At the DFT (r2SCAN) level, GaAl4N5 in I4/m shows a harmonic mean of the directional hole effective masses of 0.587 m0.
At the DFT (PBEsol) level, CsRbCdMg2O4 in Cm (remark: doubtful) shows a harmonic mean of the directional hole effective masses of 2.298 m0.
At the hybrid DFT (HSE06) level, Li2CdSiSeTe3 in Cm (remark: doubtful) shows a harmonic mean of the directional hole effective masses of 0.756 m0.
According to r²SCAN+D3(BJ), sodium hexabromoplatinate(IV) (Na2PtBr6) in R-3 (remark: doubtful) has a harmonic mean of the directional hole effective masses of 3.401 m0.
According to DFT-LDA, ordered Sc0.5Al0.5N in P3m1 (remark: doubtful) has a harmonic mean of the directional hole effective masses of 2.217 m0.
At the DFT (r2SCAN) level, Cs3KGaI5 (cesium potassium gallium iodide) in P1 (remark: doubtful) shows a harmonic mean of the directional hole effective masses of 2.407 m0.
At the DFT (PBEsol) level, ordered NaZnP0.5As0.5 in P-6m2 (remark: doubtful) shows a harmonic mean of the directional hole effective masses of 0.132 m0.
At the DFT (r2SCAN) level, ordered CdAlSi0.5Ge0.5N3 in P1 shows a harmonic mean of the directional hole effective masses of 1.517 m0, a highest Γ-point phonon frequency of the simulation cell of 888.9 1/cm and an enthalpy of mixing ΔH_mix from the P21 end members CdAlSiN3 and CdAlGeN3 of 2.386 meV per atom.
At the MGGAC level, CsIrS2 (cesium iridium sulfide) in R-3m shows a harmonic mean of the directional hole effective masses of 0.977 m0.
At the DFT (PBEsol) level, ordered KLu2Ta0.5Nb0.5O6 in Cm (remark: doubtful) shows a harmonic mean of the directional hole effective masses of 1.921 m0.
At the rMGGAC level, SrLa2HfO6 (strontium lanthanum hafnium oxide) in R3 shows a harmonic mean of the directional hole effective masses of 2.164 m0.
At the DFT (PBEsol) level, ordered Mg0.25Cd0.25Zn0.5Se in Pmm2 shows a harmonic mean of the directional hole effective masses of 0.288 m0, a polycrystalline shear modulus in the Voigt-Reuss-Hill approximation of 20.22 GPa, a Young's modulus (Voigt–Reuss–Hill average) of 54.21 GPa, a ν_VRH of 0.341 and a polycrystalline P-wave velocity of 4.125 km/s.